Ir (iridium) [Fm-3m, No. 225], (331) surface plane, vicinal to (111), no surface reconstruction | RPBE on rescaled PBEsol geometries (remark: not checked against measurements) | surface energy per unit area 2.45 J m-2
c-boron nitride, boron-site sodium, defect density 1e20 cm-3, +1 charge state, 3 unpaired spins, electron-phonon scattering not included | HSE06 (partly with r2SCAN force constants) + T-matrix and Boltzmann transport (remark: the same calculation in r2SCAN missed its lab check on dopants that give free carriers; the defect's scattering is probably a little low; leaves out scattering by the defect's spin or reorientation; from a small supercell, whose images affect the defect strongly) | mean phonon-defect scattering rate at 3 THz (force-constant perturbation only) 2.2 ns⁻¹ | mean phonon-defect scattering rate at 4 THz (force-constant perturbation only) 12 ns⁻¹ | mean phonon-defect scattering rate at 6 THz (force-constant perturbation only) 720 ns⁻¹ | mean phonon-defect scattering rate at 8 THz (force-constant perturbation only) 140 ns⁻¹ | mean phonon-defect scattering rate at 12 THz (force-constant perturbation only) 81 ns⁻¹ | mean phonon-defect scattering rate at 16 THz (force-constant perturbation only) 130 ns⁻¹
F-loss channel forming MoFCl3⁻ in DEA to gaseous MoF2Cl3 | CCSD(T)//ωB97X-D3(BJ) (remark: not checked against measurements; some of this molecule's thresholds have a large triples correction) | 0 K thermochemical limit for the reaction 0.83 eV
HfO2 in the tetragonal P42/nmc phase with 3.12% gadolinium and 3.12% tantalum substitution on the cation sublattice, zero stress, one Hf30GdTaO64 special quasirandom structure (SQS) | DFT (PBEsol) (remark: not checked against measurements; the tetragonal cell is distorted, and is tetragonal only on average; the atoms moved further after the cell was relaxed, which leaves some stress) | smallest pseudocubic lattice constant 5.055 Å | intermediate axis length of the pseudocubic unit cell 5.059 Å | longest pseudocubic lattice constant 5.179 Å